Simulation summary

Q: What does HSE06 give for Hg2Mo3I8 (P-1)?
A: The computed band gap is 2.34 eV.

Q: What does HSE06 give for SrGe4O9 (P321)?
A: The least vertical distance from the electrons' band to the next, near its edge, in HSE06, up to 5 eV is 1.74 eV.

Q: What does r²SCAN give for GaNi2Ge2 (P3m1)?
A: The density is 7.88 g/cm³, the cohesive energy is 4.12 eV/atom and the states at Fermi level is 0.514 per eV per atom.

Q: What does r²SCAN give for MnSiTe3 (P-31c)?
A: The formation energy is -0.19 eV per atom.

Q: What does HSEsol give for AlBe2GeSiN5 (Cc)?
A: The computed band gap is 6.11 eV.

Task: estimate the r²SCAN result for AuV3C2 (0001) (P-3m1).
Answer: work function 4.55 eV

Q: What does r2SCAN+rVV10 give for ordered K0.75Na0.25Ir2ZnGe2 (P4mm)?
A: The elongation of the equilibrium shape is 1, the flatness of the equilibrium shape is 4.71, the share of the equilibrium shape on its main form of face is 70 %, the mean surface energy of the equilibrium shape is 0.44 J/m², the formation energy of a 5 nm particle is -0.075 eV per atom and the sphericity of the equilibrium shape is 0.64.

Q: What does r²SCAN give for SnLu2O (130) (Cmcm)?
A: The work function is 3.77 eV.

Task: estimate the HSE06 result for K3Er2IrS6 (C2/m) (remark: 4f levels left out).
Answer: computed band gap 2.98 eV

Q: What does HSE06 give for W2Te3Se (P-6m2)?
A: The computed least direct gap is 0.57 eV and the computed band gap with spin-orbit coupling is 0.29 eV.

Q: What does r²SCAN give for Li2MgSiTe2Se2 (Pc)?
A: The density is 3.67 g/cm³, the energy above competing phases is 17 meV/atom and the cohesive energy is 3.33 eV/atom.

Q: What does r²SCAN give for Cu7Ge2 (P21/m)?
A: The volume is 12.2 Å³ per atom.

Task: estimate the r²SCAN result for TaCaO3 (100) (Pnma).
Answer: surface energy 1.19 J/m²

Task: estimate the r²SCAN result for TaAgTeO6 (P312).
Answer: formation energy -1.64 eV per atom

Task: estimate the r²SCAN result for Ir5AgLa12O36 (P-1).
Answer: density 6.96 g/cm³, energy above competing phases 38 meV/atom, cohesive energy 5.86 eV/atom and states at Fermi level 0.18 per eV per atom

Q: What does r2SCAN+U give for MnNi8O9 (P-31m)?
A: The magnetic moment is 0.00 μB per atom.

Q: What does r²SCAN give for Ir8Ta (301) (I4/mmm)?
A: The work function is 5.32 eV.

Q: What does r²SCAN give for Sc3LiSb2Te2 (R-3m)?
A: The formation energy is -1.24 eV per atom.

Q: What does r²SCAN give for Ti2Zr3Si3 (Fmm2)?
A: The shear modulus is 76 GPa and the Young's modulus is 191 GPa.

Task: estimate the r²SCAN result for FeLaGe2 (P-1).
Answer: volume 20.2 Å³ per atom

Task: estimate the r2SCAN+D4 result for CuGe10SbTe12 (P-3m1).
Answer: magnetic moment 0.00 μB per atom

Task: estimate the r²SCAN result for WTi3Ge4Sb4 (P4mm).
Answer: formation energy -0.30 eV per atom

Q: What does r²SCAN give for Sn3InNi4TaHf3 (P-4m2)?
A: The formation energy is -0.54 eV per atom.

Task: estimate the r²SCAN result for Li2In3Zr10N15 (C2).
Answer: density 6.81 g/cm³, energy above competing phases 178 meV/atom, cohesive energy 5.99 eV/atom and states at Fermi level 0.13 per eV per atom

Task: estimate the r²SCAN result for Re5WZr3 (10-11) (R-3m).
Answer: work function 3.58 eV

Q: What does r2SCAN+rVV10 give for ordered AcAs0.25P0.75 (Pm-3m)?
A: The density is 7.07 g/cm³, the energy above competing phases is 4 meV/atom and the cohesive energy is 5.38 eV/atom.

Q: What does r2SCAN+rVV10 give for the (010) surface of Sn5GeO12 (Pmmm)?
A: The surface energy is 1.23 J/m².

Q: What does PBEsol give for Pd2SrAs2 (104) (I4/mmm)?
A: The surface energy is 0.77 J/m².

Task: estimate the r2SCAN+rVV10 result for In24GeBi22Te (P-4m2).
Answer: magnetic moment 0.00 μB per atom

Task: estimate the r2SCAN+rVV10 result for double perovskite WCaSr2O6 (100) (P21/c).
Answer: surface energy 1.37 J/m²

Task: estimate the r2SCAN+rVV10 result for InZn4NaK2F12 (Imm2).
Answer: energy above competing phases 35 meV/atom

Q: What does r2SCAN+rVV10 give for Ag2HgSiTe2Se2 (C2)?
A: The magnetic moment is 0.00 μB per atom.